{"compound": "LiHFeAsO₅", "space_group": "P-1, #2", "system": "substitutional phosphorus on the oxygen site (site 4 of 5), 1 out of 20", "method": "r²SCAN", "remark": "not the ground state", "total spin magnetic moment of the cell [μB]": 19, "maximum atom-resolved spin moment [μB]": 4.119}
{"compound": "Ni₇Pd", "space_group": "Fm-3m, #225", "system": "neutral antisite nickel on the palladium sublattice, supercell size: 32 atoms", "method": "LDA", "remark": "doubtful", "total spin magnetic moment of the cell [μB]": 18.41}
{"compound": "BaAl₂O₄ (barium aluminate)", "space_group": "P6₃22, #182", "system": "substitutional lead on the aluminum site, doped with 8.33% lead", "method": "GGA-PBEsol", "total spin magnetic moment of the cell [μB]": 1, "maximum atom-resolved spin moment [μB]": 0.182}
{"compound": "LaSrNaBr₆", "space_group": "P3, #143", "system": "neutral native strontium interstitial, supercell size: 27 atoms", "method": "GGA-PBEsol", "remark": "doubtful", "total spin magnetic moment of the cell [μB]": 0.249, "maximum atom-resolved spin moment [μB]": 0.136}
{"compound": "CaMgTi2O6", "space_group": "R3", "system": "neutral Ca vacancy, 40-atom cell", "method": "optB86b-vdW", "total spin magnetic moment of the cell [μB]": 2, "maximum atom-resolved spin moment [μB]": 0.429}
{"compound": "MgZn7O8", "space_group": "R3m", "system": "Co substituting for Zn (site 4 of 7), 1 in 21", "method": "r2SCAN+rVV10", "total spin magnetic moment of the cell [μB]": 3.03, "maximum atom-resolved spin moment [μB]": 2.502}
{"compound": "wurtz-kesterite FeAg₂SiS₄", "system": "neutral native silver interstitial, supercell size: 32 atoms", "method": "HSE12s", "total spin magnetic moment of the cell [μB]": 15, "maximum atom-resolved spin moment [μB]": 3.504}
{"compound": "Cd₃BeS₄", "space_group": "P-43m, #215", "system": "substitutional bismuth on the sulfur site, 1 out of 16", "method": "r²SCAN", "total spin magnetic moment of the cell [μB]": 1, "maximum atom-resolved spin moment [μB]": 0.198}
{"compound": "AgAuC₄N₄", "space_group": "P2/c, #13", "system": "substitutional mercury on the silver site, 1 out of 4", "method": "PBEsol+D3", "total spin magnetic moment of the cell [μB]": 1, "maximum atom-resolved spin moment [μB]": 0.525}
{"compound": "Mg₂SiO₄ (magnesium orthosilicate)", "space_group": "Cmc2₁, #36", "system": "substitutional antimony on the silicon site, 1 out of 6", "method": "LMBJ", "total spin magnetic moment of the cell [μB]": 1, "maximum atom-resolved spin moment [μB]": 0.262}
{"compound": "Al₂CuLiSe₄", "space_group": "I-42m, #121", "system": "substitutional germanium on the aluminum site, 1 out of 8", "method": "TASK", "remark": "doubtful", "total spin magnetic moment of the cell [μB]": 0.111, "maximum atom-resolved spin moment [μB]": 0.017}
{"compound": "LiNiPO₄ (lithium nickel phosphate)", "space_group": "Cmcm, #63", "system": "substitutional antimony on the phosphorus site, 1 out of 6", "method": "GGA-PBEsol", "total spin magnetic moment of the cell [μB]": 12, "maximum atom-resolved spin moment [μB]": 1.605}
{"compound": "CdCaK₂Sb₂", "space_group": "P-4m2, #115", "system": "substitutional bismuth on the cadmium site, 1 out of 4", "method": "vdW-DF-cx", "remark": "doubtful: the moment doesn't fit the electron count, so bands are partly filled on this k-mesh", "total spin magnetic moment of the cell [μB]": 0.704, "maximum atom-resolved spin moment [μB]": 0.231}
{"compound": "BaTiO₃ (barium titanate)", "space_group": "Pm, #6", "system": "neutral vacant barium site, supercell size: 30 atoms", "method": "LDA", "remark": "doubtful: the moment doesn't fit the electron count, so bands are partly filled on this k-mesh", "total spin magnetic moment of the cell [μB]": 1.031, "maximum atom-resolved spin moment [μB]": 0.092}
{"compound": "cubic spinel zinc gallate", "system": "substitutional cobalt on the zinc site, 1 out of 4", "method": "r²SCAN", "total spin magnetic moment of the cell [μB]": 3, "maximum atom-resolved spin moment [μB]": 2.543}
{"compound": "Dion–Jacobson Nb₃Ba₂CsO₁₀", "system": "neutral vacant oxygen site (site 4 of 4), supercell size: 32 atoms", "method": "r²SCAN", "remark": "doubtful: the moment doesn't fit the electron count, so bands are partly filled on this k-mesh", "total spin magnetic moment of the cell [μB]": 1.178, "maximum atom-resolved spin moment [μB]": 0.339}
{"compound": "chalcopyrite zinc silicon phosphide", "system": "substitutional rhodium on the silicon site, doped with 12.5% rhodium", "method": "GGA-PBEsol", "remark": "doubtful: the moment doesn't fit the electron count, so bands are partly filled on this k-mesh", "total spin magnetic moment of the cell [μB]": 0.776, "maximum atom-resolved spin moment [μB]": 0.245}
{"compound": "MgHN", "space_group": "Ama2", "system": "C substituting for N, 1 in 16", "method": "GGA-PBEsol", "total spin magnetic moment of the cell [μB]": 1, "maximum atom-resolved spin moment [μB]": 0.169}
{"compound": "Bi3Te2S", "space_group": "P-3m1", "system": "W substituting for Bi (next to 3 S), 4.17% W", "method": "BEEF-vdW", "remark": "doubtful: the moment doesn't fit the electron count, so bands are partly filled on this k-mesh", "total spin magnetic moment of the cell [μB]": 2.327, "maximum atom-resolved spin moment [μB]": 0.956}
{"compound": "LaBa₂SbO₆", "space_group": "C2/m, #12", "system": "substitutional germanium on the antimony site, 1 out of 4", "method": "r2SCAN+rVV10", "total spin magnetic moment of the cell [μB]": 1, "maximum atom-resolved spin moment [μB]": 0.213}
{"compound": "HfZr2TiO8", "space_group": "P-42m", "system": "neutral Li interstitial, 24-atom cell", "method": "MGGAC", "total spin magnetic moment of the cell [μB]": 1, "maximum atom-resolved spin moment [μB]": 0.464}
{"compound": "OsNbSb", "space_group": "F-43m, #216", "system": "neutral native osmium interstitial, supercell size: 24 atoms", "method": "r²SCAN", "remark": "doubtful: the moment doesn't fit the electron count, so bands are partly filled on this k-mesh", "total spin magnetic moment of the cell [μB]": 1.778, "maximum atom-resolved spin moment [μB]": 0.211}
{"compound": "Li₄Cs₂AsSb", "space_group": "Pmm2, #25", "system": "neutral vacant antimony site, supercell size: 32 atoms", "method": "GGA-PBEsol", "remark": "doubtful: the moment doesn't fit the electron count, so bands are partly filled on this k-mesh", "total spin magnetic moment of the cell [μB]": 0.506, "maximum atom-resolved spin moment [μB]": 0.015}
{"compound": "wolframite-type NiMoO4", "space_group": "P2/c", "system": "Hf substituting for Mo, 1 in 4", "method": "SCAN+rVV10", "remark": "not the ground state", "total spin magnetic moment of the cell [μB]": 6, "maximum atom-resolved spin moment [μB]": 1.433}
{"compound": "Na₃VF₆ (sodium hexafluorovanadate(III))", "space_group": "P2₁/c, #14", "system": "substitutional mercury on the sodium site (7-fold site), doped with 16.7% mercury", "method": "WC", "total spin magnetic moment of the cell [μB]": 3, "maximum atom-resolved spin moment [μB]": 1.155}
{"compound": "Pt₅MnP", "space_group": "P4/mmm, #123", "system": "substitutional silver on the platinum site (11-fold site), 1 out of 20", "method": "r²SCAN", "remark": "doubtful", "total spin magnetic moment of the cell [μB]": 18.96}
{"compound": "CdAl4Sb4S", "space_group": "R3m", "system": "Se substituting for Sb (site 3 of 4), 1 in 16", "method": "PBEsol+D3", "remark": "doubtful: the moment doesn't fit the electron count, so bands are partly filled on this k-mesh", "total spin magnetic moment of the cell [μB]": 0.554, "maximum atom-resolved spin moment [μB]": 0.070}
{"compound": "thortveitite-type yttrium disilicate", "system": "substitutional barium on the yttrium site, 1 out of 6", "method": "mTASK", "total spin magnetic moment of the cell [μB]": 1, "maximum atom-resolved spin moment [μB]": 0.247}
{"compound": "MgVO3", "space_group": "Cmcm", "system": "Mo substituting for Mg, 25% Mo", "method": "r²SCAN", "total spin magnetic moment of the cell [μB]": 6, "maximum atom-resolved spin moment [μB]": 2.078}
{"compound": "La3Mn2Sb3O14", "space_group": "R-3m", "system": "Sn substituting for Sb, 1 in 6", "method": "HISS", "total spin magnetic moment of the cell [μB]": 19}
{"compound": "CrRb₂H₅", "space_group": "P4/mmm, #123", "system": "neutral vacant chromium site, supercell size: 32 atoms", "method": "GGA-PBEsol", "remark": "not the ground state", "total spin magnetic moment of the cell [μB]": 10, "maximum atom-resolved spin moment [μB]": 2.605}
{"compound": "InLuBa₂Se₅", "space_group": "P2₁, #4", "system": "neutral vacant indium site, supercell size: 36 atoms", "method": "r²SCAN", "total spin magnetic moment of the cell [μB]": 1, "maximum atom-resolved spin moment [μB]": 0.376}